Computed values

| formula | system | theory | remark | net Bader charge on the Zr atom [e] | total Bader charge on the ligands [e] | outward relaxation of the Zr atom [Å] | d$_{min}$(Zr–surface) [Å] | N$_b$(Zr–surface), remaining |
|---|---|---|---|---|---|---|---|---|
| β-ZrF$_4$(100) carrying one extra ZrF$_4$ formula unit | added Zr atom (originally bonded to 6 F) carrying 2 hfac (the surface has 2 F fewer), 1.54 nm² cell | r²SCAN+rVV10 | - | 2.83 | -1.25 | 0.18 | 2.10 | 4 |
| fluorinated m-ZrO$_2$(-111), F areal density 18.0 × 10¹⁴ cm⁻² | top Zr atom (originally bonded to already come out onto the surface, 6.4 Å from its site, and has 6 F) carrying 2 I (the surface has 2 F fewer), in a rebuilt form of the surface, 1.33 nm² cell | r²SCAN+rVV10 | a state may be metastable; the surface has many rebuilt forms, and lower ones may exist; the surface is metastable, as it has a lower form | 2.49 | -1.03 | 0.01 | 2.19 | 3 |